Computed values

orthorhombic GaScN2 (space group #59) by rev-vdW-DF2 (remark: doubtful: it includes the strain energy of another functional's geometry) → heat of formation -1.15 eV/atom
hexagonal tin arsenide (SnAs) (space group #194) by PBEsol (remark: doubtful: two programs disagree under PBEsol) → average volume per atom 28.3 Å³ per atom
tetragonal Pb2Mn (space group #140) by PET-OMat-S (machine-learned potential) (remark: not the ground state) → heat of formation 0.21 eV/atom
orthorhombic AgNCO (space group #63), under biaxial strain of +2% in the (100) plane, other dimensions fixed by LDA (remark: doubtful: it relaxed to a cell whose proportions differ from the given one's by over 8%; without LO-TO splitting) → highest phonon wavenumber at q = 0 (without LO–TO splitting) 2168 1/cm
tetragonal CoMnLaP2 (space group #119) by HSE06 → second-order elastic constant C33 120.5 GPa, second-order elastic constant C44 96.08 GPa, polycrystalline Poisson's ratio ν (Hill average) 0.217, longitudinal sound velocity vl (polycrystalline) 6.054 km/s, polycrystalline transverse sound velocity 3.639 km/s, ΘD (elastic) 480.3 K
monoclinic SnZnNa2Se3S (space group #8) by HSE06 → theoretical E_gap 1.70 eV
monoclinic Ga2InAlP3As (space group #8) by GAM → average volume per atom 22.9 Å³ per atom
triclinic Ag2SrSiSSe3 (space group #1) by MACE-MPA-0 (machine-learned potential) → bulk modulus K 36 GPa
Zn3Y6Al2In (space group Immm) by r2SCAN → N(E) within ~0.4 eV of EF 0.557 states/eV per atom
tetragonal B3N2As (space group #119), at a pressure of 7.5 GPa by r2SCAN → theoretical E_gap 1.11 eV
trigonal Zn4CdMg3Se8 (space group #156) by r2SCAN → theoretical direct band gap 1.629 eV
trigonal Zn3CdBe2Te6 (space group #156), +3% [1-100]/[11-20] shear strain by PBEsol (remark: without LO-TO splitting) → highest phonon wavenumber at q = 0 (without LO–TO splitting) 482 1/cm
tetragonal RuWVTa (space group #99) by HSE06 (remark: without LO-TO splitting) → highest phonon wavenumber at q = 0 (without LO–TO splitting) 324 1/cm
hexagonal In3PdIr2Mg3 (space group #189) by r2SCAN → heat of formation -0.36 eV/atom
orthorhombic SnZnAg2Ba (space group #44) by PBEsol → average volume per atom 23.9 Å³ per atom
cubic PbRhZrLi (space group #216) by PBEsol (remark: doubtful) → reciprocal of the direction-averaged inverse hole effective mass 0.916 m0
cubic ZnAuLaCa (space group #216) by r2SCAN → heat of formation -0.59 eV/atom
tetragonal ZnAgCa2 (space group #123) by MS0 (remark: doubtful) → average vF 5.516 10⁵ m/s
Hf2Zr3NbN6 (space group P-62m) by TM → heat of formation -1.74 eV/atom
SiF4 (space group I-43m), at 6 GPa by HSE06+D3 → theoretical direct band gap 11.23 eV
monoclinic Cs5F4Cl (space group #12), +1.12% [100]/[010] shear strain by LDA → theoretical direct band gap 5.374 eV
K2NaTaO8 (space group I-42m) by DD-RSH-CAM → theoretical direct band gap 8.626 eV
ErPtBi (space group F-43m), +2% biaxial strain in the (001) plane by LDA+U+SOC → largest atomic spin magnetic moment 2.799 μ_B
tetragonal titanium orthosilicate (TiSiO4) (space group #82) by QSGW → theoretical direct band gap 9.099 eV
tetragonal Mn3Al2Nb (space group #123) by r2SCAN → wavenumber of the lowest-lying optical phonon at the Brillouin zone centre (negative if imaginary) 128.4 1/cm
FeGeN2 (space group P63/mmc) by PBEsol+SOC → magnetization M 0.43 μB/atom
monoclinic Zn2CdBeS4 (space group #8) by PBEsol → average volume per atom 19.1 Å³ per atom
cubic LiCs2SbBr6 (space group #225) by HSE06 → density ρ 4.182 g/cm³, mean nearest-neighbour distance 3.017 Å, cell length a 11.15 Å, average nearest-neighbor distance at the 6-coordinate Sb site 2.794 Å
CaMg2Bi2 (space group P-3m1), -0.75% biaxial strain in the (0001) plane by PBEsol → total energy per atom referenced to zero strain 0.946 meV atom⁻¹, average of the two in-plane principal stresses (tension taken as positive) -0.648 GPa
cubic SnTiBa2O6 (space group #225), at a pressure of 1.5 GPa by r2SCAN → wavenumber of the lowest-lying optical phonon at the Brillouin zone centre (negative if imaginary) 128.4 1/cm, mean phonon thermal conductivity κph at a temperature of 300 K 8.946 W/(m·K), lattice thermal conductivity (κxx + κyy + κzz)/3 at 300 K with one isotope per element 9.040 W/(m·K)
Sr2SH2 (space group I4/mmm) by N12 → theoretical E_gap 2.60 eV
tetragonal AlGa2InSb4 (space group #111) by r2SCAN (remark: without LO-TO splitting) → highest phonon wavenumber at q = 0 (without LO–TO splitting) 310 1/cm